Calculated properties

At the DFT-HSE06 level, an Ag2CuSnTe4(100) slab (space group I-42m) (15.3 Å film) (remark: doubtful: it includes the strain energy of another functional's geometry) shows a surface energy of 0.4 J/m2. At the HISS level, Sn3GeS3Se5 (space group P3m1) shows a calculated widest gap near the Fermi level of 0.919 eV and a calculated gap between filled and empty levels of 0.919 eV. According to DFT (LDA), Y3Al2S6 (space group C2/m) (remark: doubtful: it includes the strain energy of another functional's geometry) has a formation energy of -1.7 eV/atom. According to r2SCAN+D4, KBPO4F (space group Cc) has a calculated widest gap near the Fermi level of 6.923 eV and a calculated gap between filled and empty levels of 6.923 eV.